DFT results

r2SCAN run on HfCoCu [Cmcm, #63] finished: Bader volume averaged over Hf sites = 13.8 Å3, Bader volume averaged over Co sites = 15.3 Å3, Bader volume averaged over Cu sites = 13.3 Å3
r²SCAN shifted to the HSE06 gap run on Ag2IrF6 [P42/mnm, #136] finished: calculated absorption threshold measured from the band-gap energy = 0.16 eV, photon energy at which the direct absorption coefficient reaches 10 μm⁻¹ = 3.13 eV, α_direct at λ = 589 nm = 0.40 per μm, ideal solar cell efficiency η (thickness L = 0.5 μm, direct absorption) = 9.4 %
r²SCAN+rVV10 run on C8H8BF2LiN2O4 [P21/m] finished: B NQCC (absolute value) = 0.331 MHz, highest-frequency B NQR line = 0.168 MHz, electric field gradient Vzz at N = -7.19 ×10²¹ V/m², ηQ(N) = 0.04, N NQCC (absolute value) = 3.55 MHz, highest-frequency N NQR line = 2.70 MHz
r²SCAN+rVV10 run on CsMnUTe3 [Cmcm, #63] finished: average volume per atom = 37.0 A^3/atom
r2SCAN run on Y2AuZn2 [C2/m, #12] finished: number of 4d electrons per yttrium atom in filled states = 2.3, DOS-weighted average of E − EF over occupied Y 4d states = -1.88 eV, number of 5d electrons per gold atom in filled states = 9.6, DOS-weighted average of E − EF over occupied Au 5d states = -5.11 eV, number of 3d electrons per zinc atom in filled states = 9.9, DOS-weighted average of E − EF over occupied Zn 3d states = -7.34 eV
r2SCAN run on LaCo2Si2 [P4/nmm, #129] finished: number of 3p electrons per silicon atom in filled states = 2.9, DOS-weighted average of E − EF over occupied Si 3p states = -3.34 eV
r2SCAN run on Y8PdCu2 [C2/m, #12] finished: Bader volume averaged over Y sites = 22.0 Å3, Bader volume averaged over Pd sites = 42.1 Å3, Bader volume averaged over Cu sites = 35.4 Å3
r²SCAN+rVV10 run on C6H8F5NS [P-1] finished: B/G = 2.45, longitudinal sound velocity = 3.45 km s⁻¹, transverse sound velocity = 1.78 km s⁻¹, mean acoustic wave velocity = 1.99 km s⁻¹, characteristic Debye temperature Θ = 277 K, minimum lattice thermal conductivity κ_min = 0.85 W/m·K
r2SCAN run on HoTiGe [P4/nmm, #129] (remark: metallic, and in good metals electrons carry most of the heat) finished: B/G = 1.56, longitudinal sound velocity = 4.80 km s⁻¹, transverse sound velocity = 2.82 km s⁻¹, mean acoustic wave velocity = 3.13 km s⁻¹, characteristic Debye temperature Θ = 339 K, minimum lattice thermal conductivity κ_min = 0.77 W/m·K
r²SCAN+rVV10 shifted to the HSE06 gap run on Ag2(NH3)4SO4 [P-421c, #114] finished: n∞ = 1.68, high-frequency relative permittivity = 2.83, 589 nm refractive index = 1.71, birefringence in the long-wavelength limit = 0.095, birefringence (λ = 589 nm) = 0.115, constringence = 36; vs lab value: refractive index 1.6104 (single crystal, in the basal plane, 293 K)
r²SCAN+rVV10 run on Ba3InCmS6 [R-3c, #167] finished: average Ba Bader charge = 1.49 e, average In Bader charge = 1.39 e, average Bader charge of Cm = 1.82 e, average S Bader charge = -1.28 e
r²SCAN+U run on NaMnAs2O7 [C2, #5] finished: magnetic moment = 0.00 μB/atom